Compound  Space group  System  Theory  Remark  VBM depth below vacuum [eV]
monoclinic LaIrO$_4$  P2$_1$/c  (001) surface plane, slab thickness = 3.7 Å  PBEsol  doubtful: this method may have relaxed the cell to another structure than the given one  4.5
CsCdAs  -  (100) film, about 9 Å thick (on the ordered crystal's own axes), with Bi for the outermost As  HISS  -  3.1
MnSbSe2Br  Pnma  (010) surface, 7.9 Å film  PBEsol  not the ground state  5.0
HfSn$_2$S$_3$Se$_3$  -  neutral Sn-on-S antisite (next to 3 Sn) in a sheet, periodic cell with 27 atoms  r2SCAN  doubtful  5.7
rhombohedral ordered In$_{0.25}$Al$_{0.75}$As$_{0.75}$Sb$_{0.25}$  R3m  (11$\bar{2}$0) surface plane, slab thickness = 4.2 Å  HSE06  -  5.8
tetragonal CsGdTe$_4$  P4/nbm  (100) surface plane, slab thickness = 6.8 Å  r2SCAN  -  4.9
rhombohedral LiSnS$_2$  R$\bar{3}$m  (10$\bar{1}$0) surface plane, slab thickness = 8.7 Å  HSE06  -  5.4
orthorhombic BaLaNO  Pca2$_1$  (100) surface plane, slab thickness = 3.7 Å  HISS  -  2.5
HgSnS  P3m1  (11-20) surface, 5.9 Å film  r2SCAN  -  5.0
tetragonal B$_4$CO$_4$  I$\bar{4}$  (110) surface plane, slab thickness = 4.0 Å  LDA  -  7.8
LiScI4  C2/m  sheet, 1 layer  rVV10  -  6.2
MgBeCd2Te4  Cm  (010) surface, 4.4 Å film  r2SCAN  -  5.8
CsScMnBr6  P312  (11-20) surface, 6.8 Å film  r2SCAN  -  6.7
rhombohedral neptunyl fluoride  R$\bar{3}$m  two-dimensional crystal, 1 monolayer  HSE06+D3(BJ)  -  9.6
orthorhombic BaAg$_2$HfSe$_4$  I222  (100) surface plane, slab thickness = 10.0 Å  sX-LDA  -  6.3
trigonal YIr$_2$O$_6$  P$\bar{3}$1m  (11$\bar{2}$0) surface plane, slab thickness = 5.2 Å  r2SCAN  not the ground state  5.7